{"formula": "Ni4Pd", "sg": "Immm", "xc": "r2SCAN", "calculated electronic band gap [eV]": 0.00}